{"compound": "calcium nickel phosphide Ca₂NiP", "space_group": "Amm2", "method": "r²SCAN", "mean interband ε2 from 800 to 2500 nm": 14}
{"compound": "CaMg₃Bi₃ intermetallic", "space_group": "R3̄", "method": "r²SCAN+rVV10", "mean interband ε2 from 800 to 2500 nm": 8.7}
{"compound": "VMoB", "space_group": "Pnma", "method": "r²SCAN", "mean interband ε2 from 800 to 2500 nm": 45}
{"compound": "titanium niobium indium carbide TiNbInC", "space_group": "P6̄m2", "method": "r²SCAN", "mean interband ε2 from 800 to 2500 nm": 34}
{"compound": "La₂AuGa₃ intermetallic", "space_group": "Fmmm", "method": "r²SCAN", "mean interband ε2 from 800 to 2500 nm": 31}
{"compound": "ThPtGa", "space_group": "P-62m", "method": "r²SCAN", "mean interband ε2 from 800 to 2500 nm": 31}
{"compound": "Ca₃Ga₂Sn₂ intermetallic", "space_group": "C2/m", "method": "r²SCAN", "mean interband ε2 from 800 to 2500 nm": 13}
{"compound": "MoCrSi4", "space_group": "C2/m", "method": "r²SCAN", "mean interband ε2 from 800 to 2500 nm": 6.5}
{"compound": "CuAu₃ZnGa intermetallic", "space_group": "P2₁/m", "method": "r²SCAN", "mean interband ε2 from 800 to 2500 nm": 54}
{"compound": "cobalt rhodium selenide Co₃RhSe₈", "space_group": "C2/m", "method": "r²SCAN+rVV10", "mean interband ε2 from 800 to 2500 nm": 25}
{"compound": "Hf₂GeSb", "space_group": "P6₃/mmc", "method": "r²SCAN", "mean interband ε2 from 800 to 2500 nm": 12}
{"compound": "NiSnTe", "space_group": "Pmn21", "method": "r²SCAN", "mean interband ε2 from 800 to 2500 nm": 20}
{"compound": "ScRh4Al3", "space_group": "P4/mmm", "method": "r²SCAN", "mean interband ε2 from 800 to 2500 nm": 22}
{"compound": "Sc₂GeP", "space_group": "Cmcm", "method": "r²SCAN", "mean interband ε2 from 800 to 2500 nm": 15}
{"compound": "NbMn₂Al₅ intermetallic", "space_group": "I4/mmm", "method": "r²SCAN", "mean interband ε2 from 800 to 2500 nm": 32}
{"compound": "Pd₄AuZn₃ intermetallic", "space_group": "P4/mmm", "method": "r²SCAN", "mean interband ε2 from 800 to 2500 nm": 23}